Within r²SCAN, ordered PtGe<sub>0.125</sub>Si<sub>0.875</sub> in Pm (biaxially strained by -2.25% in the (010) plane) is found to have a lattice parameter along the a axis of 5.521 Å, a b of 3.709 Å, a c-axis lattice parameter of 11.71 Å, a ρ<sub>calc</sub> of 12.67 g/cm^3, an average distance from each atom to its closest neighbor of 2.409 Å and a distance from platinum to the closest atom in its first coordination shell of 2.386 Å. Within GGA-PBE, Sn<sub>6</sub>Ga<sub>6</sub>CrTm<sub>4</sub> in Im-3m is found to have a volume of 22 Å3/atom. Within GGA-PBEsol, VHfSe<sub>4</sub> in Pc (biaxially strained by +0.75% in the (001) plane) is found to have a lattice parameter along the a axis of 6.310 Å, a b of 6.299 Å, a c-axis lattice parameter of 6.558 Å, a ρ<sub>calc</sub> of 6.976 g/cm^3, an average distance from each atom to its closest neighbor of 2.452 Å and a distance from selenium to the closest atom in its first coordination shell of 2.370 Å. Within GGA-PBEsol, Ir<sub>5</sub>Ru<sub>3</sub> in Amm2 (biaxially strained by +2.4% in the (001) plane, cell otherwise fixed) is found to have an E<sub>strained</sub> − E<sub>unstrained</sub> of 40.69 meV/atom and a mean in-plane normal stress in the tension-positive convention of 18.71 GPa.